Formula  Case  Theory  Remark  In-plane stress along the cell's 4.99 Å edge (of the equally strained bulk crystal, positive if tensile) [GPa]  In-plane stress perpendicular to the cell's 4.99 Å edge (of the equally strained bulk crystal, positive if tensile) [GPa]  In-plane shear stress magnitude along the cell's 4.99 Å edge (of the equally strained bulk crystal) [GPa]
a free-standing (101) film of 8 cation layers cut from polar orthorhombic (Pca21) ZrO2  polar axis c, at -1.5% biaxial strain, bare, faces named by its polarization as cut  r²SCAN+rVV10  not checked against measurements  -6.26  -5.62  0.06